DFT results

compound, symmetry, case, theory, E_surf [J m-2]
W17Ti15 (110) surface, Fm-3m, -, r2SCAN, 2.62
MoB4 (10-14) surface, R-3m, -, r²SCAN+rVV10, 3.17
AlCuNi2 (111) surface, I4/mmm, no spin, r2SCAN, 2.25
IrRh5Co6Ta4 (101) surface, I-4m2, -, r2SCAN, 2.66